Calculated properties

Formula, Symmetry, Method, Calculated smallest direct gap [eV]
CsO3RbTi, "C2/c, no. 15", r²SCAN, 4.24